DFT results

r2SCAN+rVV10 predicts that Mg2V2O7 (space group P-1) (+0.8% uniaxial strain along [100]) has a calculated band gap of 3.1 eV.